DFT results

Task: estimate the PBEsol result for a two-dimensional structure of molybdenum(IV) telluride (MoTe₂).
Answer: lattice constant a 3.491 Å, mean distance to the nearest neighbour 2.705 Å, height between the outermost atoms 3.607 Å and mean distance from Mo to its 6 nearest neighbours 2.705 Å

Q: What does rev-vdW-DF2 give for a two-dimensional structure of Ge₂TeSe (Pmc2₁) (1 layer) (remark: doubtful)?
A: The cleavage energy is 0.43 J/m².

Task: estimate the optB88-vdW result for Pd₃NiCo₄Fe₈ (Pmm2).
Answer: density of states within about 0.4 eV of the Fermi level 1.089 states/eV per atom, spin polarisation near the Fermi level -38.16 % and largest spin moment on one atom 2.752 μB

Task: estimate the PBE result for a neutral Nb-site vacancy in Ti₃NbSi₄ (Pmmm) (32-atom cell).
Answer: mean outward shift of the defect site's first shell of neighbours -0.066 Å and largest shift of a host atom 0.099 Å

Q: What does LDA give for MgCuSn (F-43m)?
A: The density of states within about 0.2 eV of the Fermi level is 0.321 states/eV per atom and the mean Fermi velocity is 10.65 10⁵ m/s.

Task: estimate the MACE-MPA-0 (machine-learned potential) result for the (11-20) surface plane of ZnCdO₂ (P3m1) (10.1 Å film).
Answer: surface energy 0.58 J/m²

Q: What does PBEsol give for a neutral Ni-site vacancy (site 2 of 2) in NiCoSi₄ (Imma) (24-atom cell, from the pure elements) (remark: doubtful: it includes the strain energy of another functional's geometry)?
A: The formation energy is 2.90 eV.

Q: What does AM05 give for VWNb₂O₈ (Cmm2) (remark: not the ground state)?
A: The density of states within about 0.4 eV of the Fermi level is 0.395 states/eV per atom, the spin polarisation near the Fermi level is 12.23 % and the largest spin moment on one atom is 1.549 μB.

Q: What does LDA give for Nb₂VTaHf₄N₈ (Fmm2)?
A: The density of states within about 0.4 eV of the Fermi level is 0.365 states/eV per atom.

Task: estimate the vdW-DF2 result for the (100) surface of Cu2Sb (P4/nmm) (7.9 Å film).
Answer: density of states within about 0.2 eV of the Fermi level 0.365 states/eV per atom

Task: estimate the PBEsol result for the (001) surface plane of nickel tungsten oxide (NiWO₄) (P2/c) (7.3 Å film) (remark: not the ground state).
Answer: surface energy 1.39 J/m²

Task: estimate the PBE result for the (010) surface plane of In₂Ga₂Sr (Imm2) (4.9 Å film).
Answer: density of states within about 0.2 eV of the Fermi level 0.640 states/eV per atom

Q: What does PBE0@PBE give for a slab model of the (110) surface of indium monoarsenide (InAs) (about 13 Å thick, with Sb for the outermost As)?
A: The calculated smallest direct gap is 1.276 eV.

Task: estimate the PET-OMat-S (machine-learned potential) result for the (11-20) surface plane of AlGaSb₂ (R3m) (8.8 Å film).
Answer: surface energy 0.50 J/m²

Q: What does PBE give for the (0001) surface plane of corundum-type dititanium trioxide (R-3c) (4.7 Å film)?
A: The density of states within about 0.2 eV of the Fermi level is 0.666 states/eV per atom.

Task: estimate the MACE-MPA-0 (machine-learned potential) result for AgAl (P4/mmm).
Answer: elastic Debye temperature 189.9 K